First-principles data

r²SCAN on r²SCAN+rVV10 geometries gives an O atom (in C9H17N2O3Zr; bonded to 2 O) of the adsorbed product of the step O-Zr(C5H5)(NMe2)2* + O3 → O-Zr(C5H5)(NMe2)(NMeCH2-OOOH)* (earlier: ZrCp(NMe2)3 binds at O-H and loses NMe2 as HNMe2) on α-cristobalite SiO2 (101) with silanol number αOH = 4.9 nm⁻² (single silanols) (surface coverage 0.61 nm⁻²) (remark: the product may have lower forms) a Bader effective charge of oxygen in the ground state of -0.06 e.